Simulation summary

intermetallic ZrNi3Ga2 [P6_3/mmc, #194] by r²SCAN (remark: the magnetic order is undecided) → net moment 0.00 μB per atom
Mg3(AsO4)2 [R-3m] by r²SCAN → volume 10.6 Å³ per atom
Zr7GeO16 [P1] by HSE06 → theoretical band gap 5.31 eV
tantalum nickel phosphide TaNiP2 [Pnma, #62], (011)-oriented surface, no spin by r²SCAN → surface energy 1.59 J/m²
lanthanum lead oxide La7Pb3O2 [Cmmm, #65] by r²SCAN → net moment 0.00 μB per atom
Bi2AsSe [R-3m, #166] by r2SCAN+rVV10 → net moment 0.00 μB per atom
intermetallic SmTiPt6 [P4/mmm, #123] by r²SCAN (remark: 4f moments left out) → net moment 0.00 μB per atom
magnesium manganese titanium oxide MgMnTi2O6 [R3, #146], (11-20)-oriented surface, on: cation by r2SCAN+U (remark: with the H2O split) → adsorption energy of H2O on a metal or metalloid ion -1.67 eV, adsorption energy of CO on a metal or metalloid ion less that of H2O 1.10 eV
(110)-oriented thallium gallium telluride surface [I4/mcm, #140] by the study of adsorption in HSE06+D4 (starting from r2SCAN+rVV10's structures) → adsorption energy of CO by HSE06+D4 -0.23 eV
lithium erbium tungsten oxide LiErW2O8 [P2/c, #13] by HSE06 (remark: 4f levels left out) → theoretical least direct gap 5.22 eV, theoretical band gap with spin-orbit coupling 5.04 eV
strontium zirconate [Pnma, #62] by an optimally tuned hybrid (PBE-based) → tuned share of exact exchange at short range 25.8 %, spread of the Wannier function that it's tuned on 1.27 Å²
BaMg2GaSi [I4mm], (103) surface by r²SCAN (remark: on the MgSi side of (103), next to Ba, Ga and Si) → energy of H2's fragments side by side in r2SCAN -0.66 eV